formula	symmetry	case	theory	remark	result
PbHgTi4C2	P-6m2, no. 187	Hg(Pb)⁰, supercell size: 32 atoms, reference: pure elements	r2SCAN+SOC	doubtful: it includes the strain energy of another functional's geometry	defect formation energy -0.53 eV
Al2AgCo	P4/mmm, no. 123	(1 1 0) face, 8.1 Å slab	DFT (PBEsol)	-	work function 4.80 eV
Hf2ZrN4	Pm, no. 6	F(i)⁰, supercell size: 28 atoms	DFT (PBE)	-	cell spin magnetic moment 1 μB; maximum spin magnetic moment on a single atom 0.445 μB
SnSi5Ge5C	Pm	-	DFT (PBEsol)	-	density of electronic states g(E) within roughly 0.4 eV on either side of the Fermi level 0.123 states/eV per atom
Zr2SSe3	Cm, no. 8	two-dimensional crystal, N = 2 layers	rev-vdW-DF2	doubtful	VBM depth below vacuum 5.81 eV
Si2N2O	Cmc21	(110) surface, 9.4 Å film	SevenNet-0 (machine-learned potential)	-	E_surf 1.83 J/m^2
Sr2SeS	P4/mmm	(110) surface, 9.3 Å film	DFT (PBE)	-	calculated minimum direct band gap 2.477 eV
ZnMgO2	P3m1, no. 156	(11-20) face, 4.9 Å slab	DFT (PBEsol)	-	E_surf 1.26 J/m^2
WTiC	P3m1, no. 156	(11-20) face, 4.5 Å slab	DFT (PBEsol)	-	density of electronic states g(E) within roughly 0.2 eV on either side of the Fermi level 0.776 states/eV per atom
SnNaSb	P63mc, no. 186	Se(Sb), substitution level 1/8	LAK	doubtful	cell spin magnetic moment 0.111 μB; maximum spin magnetic moment on a single atom 0.017 μB
GaCrO3	R3c, no. 161	Ga(Cr)⁰, supercell size: 40 atoms	LDA+U	-	cell spin magnetic moment 21 μB; maximum spin magnetic moment on a single atom 2.850 μB
GeS	-	sheet	DFT (PBEsol)	-	EA 3.44 eV
B2 FeCo	Pm-3m, no. 221	(1 1 0) face, 9.9 Å slab	DFT (PBEsol)	-	E_surf 2.66 J/m^2
AlGa2Sb3	Imm2, no. 44	(1 0 0) face, 6.5 Å slab	TPSS	-	VBM depth below vacuum 4.72 eV
ZrHfSe2Te2	P2/m, no. 10	two-dimensional crystal, 1 monolayer	DFT-LDA	doubtful	work function 5.10 eV
BaHg	R-3m	-	DFT (PBEsol)	-	ρλ figure of merit for c-axis transport 14.02 10⁻¹⁶ Ω m²